Simulation summary

1. NbNi$_4$Rh (F-43m): r2SCAN interband ε2 (0.5 eV) 107, interband ε2 (0.75 eV) 99, interband ε2 (1 eV) 58, interband ε2 (1.25 eV) 45, interband ε2 (1.5 eV) 46, interband ε2 (2 eV) 33
2. BaPd$_2$As$_2$ (P4/nmm): r2SCAN interband ε2 (3 eV) 5.4, interband ε2 (5 eV) 7.2
3. WNi4Pd3 (I4/mmm): r2SCAN interband ε2 (3 eV) 15, interband ε2 (5 eV) 6.2
4. NiPd$_3$Se$_8$ (C2/m): r2SCAN+rVV10 interband ε2 (3 eV) 9.0, interband ε2 (5 eV) 2.8